Simulation summary

1T-tin diselenide in P$\bar{3}$m1, no. 164, Be atom occupying a Sn lattice site, 1-in-9 replacement by r2SCAN+rVV10 -> substitution energy 2.23 eV
Y2IrRh in P4/mmm, Au substituting for Rh, 1 in 8 by DFT (PBEsol) -> substitution energy -0.10 eV
Nb$_4$N$_5$ in I4/m, no. 87, O atom occupying a N lattice site (5-fold site), 1-in-20 replacement by HSE06 hybrid DFT -> substitution energy -1.84 eV
ZnSiSb2 in I-42d, As substituting for Sb, 1 in 32 by r2SCAN+SOC (remark: doubtful: it includes the strain energy of another functional's geometry) -> substitution energy -0.33 eV
Mo$_3$TiSe$_3$Te$_5$ in P1, no. 1, S atom occupying a Se lattice site (next to 1 Mo and 2 Ti), 1-in-6 replacement by r2SCAN meta-GGA (remark: doubtful: it includes the strain energy of another functional's geometry) -> substitution energy -0.41 eV
15R-SiC in R3m, Ir substituting for Si (site 2 of 5), 1 in 20 by HSE06 hybrid DFT (remark: doubtful: it includes the strain energy of another functional's geometry) -> substitution energy 4.87 eV
NaCl-type plutonium monobismuthide, Y atom occupying a Pu lattice site, 1-in-16 replacement by DFT-LDA (remark: doubtful: it includes the strain energy of another functional's geometry) -> substitution energy -1.36 eV
ordered V$_3$W$_{0.5}$Mo$_{0.5}$ in Amm2, no. 38, Fe atom occupying a Mo lattice site, 1-in-4 replacement by HSE06 hybrid DFT -> substitution energy 0.98 eV
HfFeZn4 in F-43m, Ti substituting for Hf, 1 in 4 by r2SCAN+rVV10 (remark: doubtful: a missing or small moment may come from starting with too little spin, or none) -> substitution energy 0.37 eV
RhMn$_3$Ti$_4$ in Pmmm, no. 47, Re atom occupying a Mn lattice site (site 1 of 2), 1-in-12 replacement by MACE-MPA-0 (machine-learned potential) -> substitution energy 0.14 eV
Mn$_2$La$_3$Sb$_3$O$_{14}$ in R$\bar{3}$m, no. 166, Bi atom occupying a Mn lattice site (8-fold site), 1-in-4 replacement by HSE06 hybrid DFT (remark: doubtful: it includes the strain energy of another functional's geometry) -> substitution energy 3.91 eV
Ti6Pt7Al16 in Fm-3m, Si substituting for Al (13-fold site), 1 in 16 by mBEEF -> substitution energy 1.37 eV